Calculated properties

We ran PET-OMat-S (machine-learned potential) on TaAl3 (Cmmm) and found that its lowest optical phonon frequency at Γ (imaginary shown as negative) is 118.3 cm⁻¹.